Computed values

| formula | symmetry | case | theory | remark | specific surface energy [J m-2] |
|---|---|---|---|---|---|
| AgIn | P21/m | (100) surface, 6.5 Å film | PET-OMAD-S (machine-learned potential) | - | 0.56 |
| Zr3GeO | Cmcm | (100) surface, 3.5 Å film | HSE06 | doubtful: it includes the strain energy of another functional's geometry | 1.74 |